{"formula": "beta-trisilicon tetranitride", "case": "carbon–germanium complex (C_N–Ge_Si), defect charge -1, N site with CN = 3, host d(N–Si) = 1.73–1.74 Å", "xc": "r2SCAN meta-GGA", "QTAIM charge of a single N atom 3.3 Å away from the defect centre [e]": -2.34, "QTAIM charge of a single Si atom 3.3 Å away from the defect centre [e]": 3.10, "QTAIM charge of a single N atom 3.6 Å away from the defect centre [e]": -2.34, "QTAIM charge of a single N atom 3.7 Å away from the defect centre [e]": -2.34, "QTAIM charge of a single Si atom 3.8 Å away from the defect centre [e]": 3.11}